Computed values

1. polar o-ZrO₂ with 3.12% of the cations replaced by Mg and 1.56% of the O sites left vacant as compensation, (111) film at 0% biaxial strain, one quasi-random Zr31MgO63 cell, uniform polarization reversal with the polar and spacer layers swapping roles: r2SCAN+rVV10 mean anion shift relative to the cation sublattice 0.546 Å, effective charge of an anion over its travel -1.97 e
2. polar o-ZrO₂ with 12.5% of the cations replaced by B and 3.12% of the O sites left vacant as compensation, stress-free, one quasi-random Zr28B4O62 cell, uniform polarization reversal with oxygen crossing the cation planes, through Pbcm: r2SCAN+rVV10 (remark: the polar phase is strongly distorted) mean anion shift relative to the cation sublattice 0.860 Å, effective charge of an anion over its travel -2.01 e
3. wurtzite AlN alloyed with La at 8.33% of the cation sites, (0001) film at -1% biaxial strain, one quasi-random Al44La4N48 cell, uniform polarization reversal through the layered hexagonal structure: r2SCAN+rVV10 mean anion shift relative to the cation sublattice 1.226 Å, effective charge of an anion over its travel -2.94 e
4. polar Pca2₁ orthorhombic HfO₂, (111) film at +2% biaxial strain, uniform polarization reversal with the polar and spacer layers swapping roles: r2SCAN+rVV10 mean anion shift relative to the cation sublattice 0.532 Å, effective charge of an anion over its travel -1.93 e
5. polar orthorhombic (Pca21) HfO2 with Sc on 6.25% of the cation sites and Nb on 6.25% of the cation sites, stress-free, one quasi-random Hf28Sc2Nb2O64 cell, uniform polarization reversal through the tetragonal structure: r2SCAN+rVV10 mean anion shift relative to the cation sublattice 0.572 Å, effective charge of an anion over its travel -1.96 e
6. polar orthorhombic (Pca21) Hf0.5Zr0.5O2 with W on 6.25% of the cation sites and compensating vacancies on 3.12% of the cation sites, stress-free, one quasi-random Zr15Hf14W2O64 cell, uniform polarization reversal through the tetragonal structure: r2SCAN+rVV10 (remark: the tetragonal structure is distorted) mean anion shift relative to the cation sublattice 0.580 Å, effective charge of an anion over its travel -1.95 e
7. polar o-ZrO₂ with 3.12% of the cations replaced by Sr and 1.56% of the O sites left vacant as compensation, (111) film at 0% biaxial strain, one quasi-random Zr31SrO63 cell, uniform polarization reversal through the tetragonal structure: r2SCAN+rVV10 mean anion shift relative to the cation sublattice 0.529 Å, effective charge of an anion over its travel -1.98 e
8. Zn and Si co-doped wurtzite AlN (8.33% and 8.33% of cation sites, respectively), (0001) film at +3% biaxial strain, one quasi-random Al40Zn4Si4N48 cell, uniform polarization reversal through the layered hexagonal structure: r2SCAN+rVV10 mean anion shift relative to the cation sublattice 1.087 Å, effective charge of an anion over its travel -3.05 e
9. polar orthorhombic (Pca21) HfO2 with V on 6.25% of the cation sites and N on 3.12% of the anion sites, stress-free, one quasi-random Hf30V2O62N2 cell, uniform polarization reversal through the tetragonal structure: r2SCAN+rVV10 mean anion shift relative to the cation sublattice 0.532 Å, effective charge of an anion over its travel -1.93 e
10. polar o-HfO₂ with 3.12% of the cations replaced by Mg and 1.56% of the O sites left vacant as compensation, (111) film at -3% biaxial strain, one quasi-random Hf31MgO63 cell, uniform polarization reversal with oxygen crossing the cation planes, through Pbcm: r2SCAN+rVV10 mean anion shift relative to the cation sublattice 0.659 Å, effective charge of an anion over its travel -2.01 e
11. wurtzite AlN with Be on 8.33% of the cation sites and O on 8.33% of the anion sites, stress-free, one quasi-random Al44Be4N44O4 cell, uniform polarization reversal through the layered hexagonal structure: r2SCAN+rVV10 mean anion shift relative to the cation sublattice 1.187 Å, effective charge of an anion over its travel -2.87 e
12. wurtzite AlN alloyed with La at 33.3% of the cation sites, (0001) film at -2% biaxial strain, one quasi-random Al32La16N48 cell, uniform polarization reversal through the layered hexagonal structure: r2SCAN+rVV10 mean anion shift relative to the cation sublattice 1.369 Å, effective charge of an anion over its travel -2.90 e
13. Ce-doped polar orthorhombic ZrO₂ (Pca2₁) with Ce on 6.25% of cation sites, (001) film at -3% biaxial strain, one quasi-random Zr30Ce2O64 cell, uniform polarization reversal with oxygen crossing the cation planes, through Pbcm: r2SCAN+rVV10 mean anion shift relative to the cation sublattice 0.702 Å, effective charge of an anion over its travel -1.94 e
14. ZrO₂ (polar orthorhombic, Pca2_1) co-doped with Gd on 6.25% and Ti on 3.12% of cation sites, with charge-compensating vacancies on 1.56% of the O sublattice, stress-free, one quasi-random Zr29Gd2TiO63 cell, uniform polarization reversal through the tetragonal structure: r2SCAN+rVV10 mean anion shift relative to the cation sublattice 0.520 Å, effective charge of an anion over its travel -1.97 e
15. polar orthorhombic (Pca21) HfO2 with Ni on 6.25% of the cation sites and compensating vacancies on 3.12% of the O sites, stress-free, one quasi-random Hf30Ni2O62 cell, uniform polarization reversal with the polar and spacer layers swapping roles: r2SCAN+rVV10 mean anion shift relative to the cation sublattice 0.502 Å, effective charge of an anion over its travel -1.96 e
16. HfO₂ (polar orthorhombic, Pca2_1) co-doped with Y on 6.25% and Ti on 3.12% of cation sites, with charge-compensating vacancies on 1.56% of the O sublattice, stress-free, one quasi-random Hf29Y2TiO63 cell, uniform polarization reversal with the polar and spacer layers swapping roles: r2SCAN+rVV10 mean anion shift relative to the cation sublattice 0.542 Å, effective charge of an anion over its travel -1.94 e
17. polar orthorhombic (Pca21) ZrO2 with Y on 6.25% of the cation sites and Nb on 6.25% of the cation sites, (001) film at 0% biaxial strain, one quasi-random Zr28Y2Nb2O64 cell, uniform polarization reversal through the tetragonal structure: r2SCAN+rVV10 mean anion shift relative to the cation sublattice 0.568 Å, effective charge of an anion over its travel -1.98 e
18. cation-codoped polar orthorhombic ZrO₂ containing Ga (3.12% of cation sites) and Ta (3.12% of cation sites), stress-free, one quasi-random Zr30GaTaO64 cell, uniform polarization reversal with the polar and spacer layers swapping roles: r2SCAN+rVV10 mean anion shift relative to the cation sublattice 0.547 Å, effective charge of an anion over its travel -1.97 e
19. polar o-HfO₂ with 6.25% of the cations replaced by Mn and 3.12% of the O sites left vacant as compensation, stress-free, one quasi-random Hf30Mn2O62 cell, uniform polarization reversal with the polar and spacer layers swapping roles: r2SCAN+rVV10 mean anion shift relative to the cation sublattice 0.536 Å, effective charge of an anion over its travel -1.95 e
20. w-Al₀.₆₇Sc₀.₃₃N with Ca at 12.5% of the metal sites and charge-balancing vacancies at 4.17% of the N sites, stress-free, one quasi-random Al26Sc16Ca6N46 cell, uniform polarization reversal through the layered hexagonal structure: r2SCAN+rVV10 mean anion shift relative to the cation sublattice 0.761 Å, effective charge of an anion over its travel -3.12 e
21. polar orthorhombic (Pca21) HfO2 with Y on 3.12% of the cation sites, Gd on 3.12% of the cation sites and compensating vacancies on 1.56% of the O sites, stress-free, one quasi-random Hf30YGdO63 cell, uniform polarization reversal through the tetragonal structure: r2SCAN+rVV10 (remark: the tetragonal structure is distorted) mean anion shift relative to the cation sublattice 0.537 Å, effective charge of an anion over its travel -1.95 e
22. polar o-HfO₂ with 6.25% of the cations replaced by B and 1.56% of the O sites left vacant as compensation, stress-free, one quasi-random Hf30B2O63 cell, uniform polarization reversal through the tetragonal structure: r2SCAN+rVV10 (remark: the tetragonal structure is distorted) mean anion shift relative to the cation sublattice 0.515 Å, effective charge of an anion over its travel -1.97 e
23. polar o-HfO₂ with 3.12% of the cations replaced by Ba and 1.56% of the O sites left vacant as compensation, (111) film at 0% biaxial strain, one quasi-random Hf31BaO63 cell, uniform polarization reversal with oxygen crossing the cation planes, through Pbcm: r2SCAN+rVV10 mean anion shift relative to the cation sublattice 0.668 Å, effective charge of an anion over its travel -2.05 e
24. polar o-Hf₀.₅Zr₀.₅O₂ with 9.38% of the cations replaced by Ni and 4.69% of the O sites left vacant as compensation, stress-free, one quasi-random Zr15Hf14Ni3O61 cell, uniform polarization reversal through the tetragonal structure: r2SCAN+rVV10 mean anion shift relative to the cation sublattice 0.472 Å, effective charge of an anion over its travel -1.97 e